According to HSEsol, trigonal Co₃PtNi₂ (112̄0) (space group P3m1) (3.8 Å film) has a calculated band gap of 0.00 eV.
At the DFT-LDA level, tetragonal BaSrTe₂ (1 1 0) (space group P4/mmm) (6.8 Å film) shows an electron affinity of 2.83 eV.